| crystal | system | method | electron affinity [eV] |
|---|---|---|---|
| strontium hydride | (001) thin film, thickness: approx. 14 Å | PBE+D3(BJ) | 1.18 |